harmonic transition-state theory on r2SCAN+rVV10//rev-vdW-DF2 predicts that SiHI(ads) → SiH(ads) + I(ads) on Si-terminated tetragonal WSi₂(112) (remark: the same calculation in rev-vdW-DF2 missed its lab check on barriers; no saddle was found on the path) has a log10 of the forward rate constant in s⁻¹ (200 °C) of 11.3, a log10 of the forward rate constant in s⁻¹ (300 °C) of 11.7, a log10 of the forward rate constant in s⁻¹ (400 °C) of 12.0 and a log10 of the backward rate constant in s⁻¹ (300 °C, per site at unit coverages) of 8.5.

harmonic transition-state theory on r2SCAN+rVV10//rev-vdW-DF2 gives the reaction CH2C(CH2)NCH* → CH2C(CH2)N* + CH* on Si-terminated CoSi2(111) (remark: the same calculation in rev-vdW-DF2 missed its lab check on barriers) a log10 of the forward rate constant in s⁻¹ (200 °C) of 4.1, a log10 of the forward rate constant in s⁻¹ (300 °C) of 5.6, a log10 of the forward rate constant in s⁻¹ (400 °C) of 6.7 and a log10 of the backward rate constant in s⁻¹ (300 °C, per site at unit coverages) of 6.3.

harmonic transition-state theory on r2SCAN+rVV10//rev-vdW-DF2 gives Mo(CO)₆* → Mo(CO)₅* + CO* on Mo(110) precovered with 4.6 H atoms/nm² (1.75 nm² cell) (remark: the same calculation in rev-vdW-DF2 missed its lab check on clean surfaces' barriers; may be too fast, as any rise to the separated fragments isn't counted) a log10 of the forward rate constant in s⁻¹ (200 °C) of 11.9, a log10 of the forward rate constant in s⁻¹ (300 °C) of 12.0, a log10 of the forward rate constant in s⁻¹ (400 °C) of 12.1 and a log10 of the reaction probability per collision from the gas (300 °C, if the layer doesn't block it) of 0.0.

harmonic transition-state theory on rev-vdW-DF2 predicts that the decomposition of adsorbed cyclo[C(CH₃)(SiCl₂)CHCHCHCH] to adsorbed cyclo[C(CH₃)(SiCl)CHCHCHCH] and adsorbed Cl on Si-terminated PtSi(011) (cell axes b < a < c) (remark: this method missed its lab check on barriers) has a log10 of the forward rate constant in s⁻¹ (200 °C) of 7.9, a log10 of the forward rate constant in s⁻¹ (300 °C) of 8.8 and a log10 of the forward rate constant in s⁻¹ (400 °C) of 9.5.

harmonic transition-state theory on rev-vdW-DF2 predicts that CH₂CNC* → CH₂C* + CN* on Rh(111) (remark: this method missed its lab check on barriers) has a log10 of the forward rate constant in s⁻¹ (200 °C) of 7.8, a log10 of the forward rate constant in s⁻¹ (300 °C) of 8.8, a log10 of the forward rate constant in s⁻¹ (400 °C) of 9.6 and a log10 of the backward rate constant in s⁻¹ (300 °C, per site at unit coverages) of 3.9.

harmonic transition-state theory on rev-vdW-DF2 gives the reaction SiHF* → SiF* + H* on Ir(111) (remark: this method missed its lab check on barriers; the saddle is mainly another motion than the bond's breaking) a log10 of the forward rate constant in s⁻¹ (200 °C) of 12.0, a log10 of the forward rate constant in s⁻¹ (300 °C) of 12.1, a log10 of the forward rate constant in s⁻¹ (400 °C) of 12.1 and a log10 of the backward rate constant in s⁻¹ (300 °C, per site at unit coverages) of 4.5.

harmonic transition-state theory on rev-vdW-DF2 gives the decomposition of adsorbed SiH₂OC(CH₃)(CHC(CH₃)(O)) to adsorbed SiHOC(CH₃)(CHC(CH₃)(O)) and an adsorbed hydrogen atom on the silicon-terminated (011) surface of RhSi in the MnP structure (indexed with b < a < c) (remark: this method missed its lab check on barriers) a log10 of the forward rate constant in s⁻¹ (200 °C) of 11.5, a log10 of the forward rate constant in s⁻¹ (300 °C) of 11.8, a log10 of the forward rate constant in s⁻¹ (400 °C) of 12.1 and a log10 of the backward rate constant in s⁻¹ (300 °C, per site at unit coverages) of 10.2.

harmonic transition-state theory on optB88-vdW//rev-vdW-DF2 predicts that the elementary step TaF₅* + AlCl₂* → TaF₄* + AlCl₂F* on Al-terminated Al₃Ta(110) (remark: the same calculation in rev-vdW-DF2 missed its lab check on barriers) has a log10 of the forward rate constant in s⁻¹ (200 °C, per site at unit coverages) of 12.0, a log10 of the forward rate constant in s⁻¹ (300 °C, per site at unit coverages) of 12.1, a log10 of the forward rate constant in s⁻¹ (400 °C, per site at unit coverages) of 12.2 and a log10 of the backward rate constant in s⁻¹ (300 °C, per site at unit coverages) of 4.4.

harmonic transition-state theory on rev-vdW-DF2 gives the reaction RuO3* → RuO2* + O* on Ru(0001) precovered with 7.9 CO per nm² (1.02 nm² cell) (remark: this method missed its lab check on clean surfaces' barriers) a log10 of the forward rate constant in s⁻¹ (200 °C) of 13.0, a log10 of the forward rate constant in s⁻¹ (300 °C) of 13.1, a log10 of the forward rate constant in s⁻¹ (400 °C) of 13.1 and a log10 of the backward rate constant in s⁻¹ (300 °C, per site at unit coverages) of 4.5.

harmonic transition-state theory on RPBE//rev-vdW-DF2 predicts that the reaction TaCp(CO)* → Ta(Cp)* + CO* on N-terminated ε-TaN(10-11) (remark: an earlier saddle may be higher) has a log10 of the forward rate constant in s⁻¹ (200 °C) of 0.4, a log10 of the forward rate constant in s⁻¹ (300 °C) of 2.7, a log10 of the forward rate constant in s⁻¹ (400 °C) of 4.3 and a log10 of the backward rate constant in s⁻¹ (300 °C, per site at unit coverages) of 12.1.

harmonic transition-state theory on RPBE//rev-vdW-DF2 gives the reaction Ni(acac)* + H* → Ni* + Hacac* on Ni/Si-terminated NiSi(111) (Hacac: acetylacetone (enol), acac: acetylacetonate) (remark: the barrier may be far too high, as the path may not begin at the reactant's lowest pose) a log10 of the forward rate constant in s⁻¹ (200 °C, per site at unit coverages) of 0.4, a log10 of the forward rate constant in s⁻¹ (300 °C, per site at unit coverages) of 2.5, a log10 of the forward rate constant in s⁻¹ (400 °C, per site at unit coverages) of 4.0 and a log10 of the backward rate constant in s⁻¹ (300 °C, per site at unit coverages) of 13.1.

harmonic transition-state theory on r2SCAN+rVV10//rev-vdW-DF2 gives SiBr₃I* → SiBr₃* + I* on the Si-terminated (101̄1) surface of hexagonal MoSi₂ (remark: the same calculation in rev-vdW-DF2 missed its lab check on barriers; the surface itself rearranges) a log10 of the forward rate constant in s⁻¹ (200 °C) of 9.6, a log10 of the forward rate constant in s⁻¹ (300 °C) of 10.1, a log10 of the forward rate constant in s⁻¹ (400 °C) of 10.5, a log10 of the backward rate constant in s⁻¹ (300 °C, per site at unit coverages) of -1.9 and a log10 of the reaction probability per collision from the gas (300 °C) of -2.2.

harmonic transition-state theory on r2SCAN+rVV10//rev-vdW-DF2 gives the bond scission of adsorbed SiHI₃ that gives SiI₃* and H* on copper (111) (remark: the same calculation in rev-vdW-DF2 missed its lab check on barriers; it probably has a faster way to split; no saddle was found on the path; further bonds break past the saddle) a log10 of the forward rate constant in s⁻¹ (200 °C) of 10.2, a log10 of the forward rate constant in s⁻¹ (300 °C) of 10.8, a log10 of the forward rate constant in s⁻¹ (400 °C) of 11.2, a log10 of the backward rate constant in s⁻¹ (300 °C, per site at unit coverages) of -0.3 and a log10 of the reaction probability per collision from the gas (300 °C) of 0.0.

harmonic transition-state theory on rev-vdW-DF2 gives the bond scission of adsorbed CH₂CHC(O)CHCHCHCH that gives CH₂CHC(O)CHCHCHC* and H* on nickel (111) (remark: this method missed its lab check on barriers; close to its periodic image, so may depend on the cell's size) a log10 of the forward rate constant in s⁻¹ (200 °C) of 8.4, a log10 of the forward rate constant in s⁻¹ (300 °C) of 9.2, a log10 of the forward rate constant in s⁻¹ (400 °C) of 9.9 and a log10 of the backward rate constant in s⁻¹ (300 °C, per site at unit coverages) of 8.1.

harmonic transition-state theory on RPBE//rev-vdW-DF2 predicts that the reaction Mo((CH3)3CN)2(HN(CH3)2)(N(CH3)2)(NH)* → Mo((CH3)3CN)2(N(CH3)2)(NH)* + HN(CH3)2* on Mo/N-terminated β-Mo2N(001) has a log10 of the forward rate constant in s⁻¹ (200 °C) of 13.0, a log10 of the forward rate constant in s⁻¹ (300 °C) of 13.1 and a log10 of the forward rate constant in s⁻¹ (400 °C) of 13.1.

harmonic transition-state theory on optB88-vdW//rev-vdW-DF2 gives the elementary step TiF₄* + AlH₂* → AlH₂F* + TiF₃* on Al-terminated Al₃Ti(110) (remark: the same calculation in rev-vdW-DF2 missed its lab check on barriers; the saddle has no imaginary mode on a rigid slab) a log10 of the forward rate constant in s⁻¹ (200 °C, per site at unit coverages) of 7.0, a log10 of the forward rate constant in s⁻¹ (300 °C, per site at unit coverages) of 8.0, a log10 of the forward rate constant in s⁻¹ (400 °C, per site at unit coverages) of 8.8 and a log10 of the backward rate constant in s⁻¹ (300 °C, per site at unit coverages) of 11.4.

harmonic transition-state theory on RPBE//rev-vdW-DF2 gives the surface reaction Al(N(CH₃)₂)Cl(ads) → Al(N(CH₃)₂)(ads) + Cl(ads) on IrAl(110) with Al/Ir termination a log10 of the forward rate constant in s⁻¹ (200 °C) of 6.5, a log10 of the forward rate constant in s⁻¹ (300 °C) of 7.8, a log10 of the forward rate constant in s⁻¹ (400 °C) of 8.7 and a log10 of the backward rate constant in s⁻¹ (300 °C, per site at unit coverages) of 10.7.

harmonic transition-state theory on rev-vdW-DF2 gives the SiF₂N(CH₃)₂* → N(CH₃)₂* + SiF₂* reaction on silicon-terminated IrSi(011) (axes b < a < c) (remark: this method missed its lab check on barriers) a log10 of the forward rate constant in s⁻¹ (200 °C) of 7.9, a log10 of the forward rate constant in s⁻¹ (300 °C) of 8.9, a log10 of the forward rate constant in s⁻¹ (400 °C) of 9.6 and a log10 of the backward rate constant in s⁻¹ (300 °C, per site at unit coverages) of 10.0.

harmonic transition-state theory on rev-vdW-DF2 gives the surface reaction TiF₂_ads + H_ads → TiF_ads + HF_ads on Si-terminated C54-TiSi₂(111) (remark: this method missed its lab check on barriers; the saddle is only one stage's, and another may be higher; DFT didn't follow the whole path) a log10 of the forward rate constant in s⁻¹ (200 °C, per site at unit coverages) of -0.7, a log10 of the forward rate constant in s⁻¹ (300 °C, per site at unit coverages) of 1.7, a log10 of the forward rate constant in s⁻¹ (400 °C, per site at unit coverages) of 3.4 and a log10 of the backward rate constant in s⁻¹ (300 °C, per site at unit coverages) of 11.5.

harmonic transition-state theory on rev-vdW-DF2 predicts that the reaction TaCp(CO)4* → Ta(CO)4* + (Cp)* on Si-terminated TaSi2(10-12) (remark: this method missed its lab check on barriers; the surface itself rearranges; DFT didn't follow the whole path) has a log10 of the forward rate constant in s⁻¹ (200 °C) of 2.1, a log10 of the forward rate constant in s⁻¹ (300 °C) of 4.1, a log10 of the forward rate constant in s⁻¹ (400 °C) of 5.6, a log10 of the backward rate constant in s⁻¹ (300 °C, per site at unit coverages) of -2.8 and a log10 of the reaction probability per collision from the gas (300 °C) of -5.5.

harmonic transition-state theory on RPBE//rev-vdW-DF2 predicts that AlF₃* → AlF₂* + F* on Al/Ni-terminated NiAl(110) (remark: no saddle was found on the path) has a log10 of the forward rate constant in s⁻¹ (200 °C) of 7.2, a log10 of the forward rate constant in s⁻¹ (300 °C) of 8.5, a log10 of the forward rate constant in s⁻¹ (400 °C) of 9.4, a log10 of the backward rate constant in s⁻¹ (300 °C, per site at unit coverages) of 12.8 and a log10 of the reaction probability per collision from the gas (300 °C) of 0.0.

harmonic transition-state theory on rev-vdW-DF2 predicts that the reaction Al(dmap)(CH3)* → Al(CH3)* + dmap* on Al-terminated θ-CuAl2(001) (dmap: 1-dimethylamino-2-propoxide) (remark: this method missed its lab check on barriers; the surface itself rearranges) has a log10 of the forward rate constant in s⁻¹ (200 °C) of 3.6, a log10 of the forward rate constant in s⁻¹ (300 °C) of 5.2, a log10 of the forward rate constant in s⁻¹ (400 °C) of 6.3 and a log10 of the backward rate constant in s⁻¹ (300 °C, per site at unit coverages) of 6.2.

harmonic transition-state theory on optB88-vdW//rev-vdW-DF2 predicts that the PH₂_ads → PH_ads + H_ads step on the Ru/Si-terminated surface of CsCl-type RuSi(110) (remark: the same calculation in rev-vdW-DF2 missed its lab check on barriers) has a log10 of the forward rate constant in s⁻¹ (200 °C) of 5.3, a log10 of the forward rate constant in s⁻¹ (300 °C) of 6.6, a log10 of the forward rate constant in s⁻¹ (400 °C) of 7.6 and a log10 of the backward rate constant in s⁻¹ (300 °C, per site at unit coverages) of 8.3.

harmonic transition-state theory on rev-vdW-DF2 predicts that SiHCl* → SiH* + Cl* on Co/Si-terminated CoSi(100) (remark: this method missed its lab check on barriers) has a log10 of the forward rate constant in s⁻¹ (200 °C) of 10.9, a log10 of the forward rate constant in s⁻¹ (300 °C) of 11.2, a log10 of the forward rate constant in s⁻¹ (400 °C) of 11.4 and a log10 of the backward rate constant in s⁻¹ (300 °C, per site at unit coverages) of 11.7.